DFT results

At the HSE06 level, La2O2Te (P63/mmc, no. 194) shows a calculated least direct gap of 1.94 eV, a calculated band gap with spin-orbit coupling of 1.65 eV and a calculated least direct gap with spin-orbit coupling of 1.65 eV.